Calculated properties

[ωB97M-V/SMD//B3LYP-D4 with no outer waters] [Cu(NH₃)₂]⁺ in aqueous solution, linear, singlet: Wiberg bond index between Cu and coordinated ammonia = 0.28
[ωB97M-V/SMD//B3LYP-D4 with no outer waters] uncharged aqueous species [Cu(NH₃)(OH)], linear, singlet: Wiberg bond index between Cu and coordinated ammonia = 0.27, Wiberg index for the copper–hydroxide bond = 0.30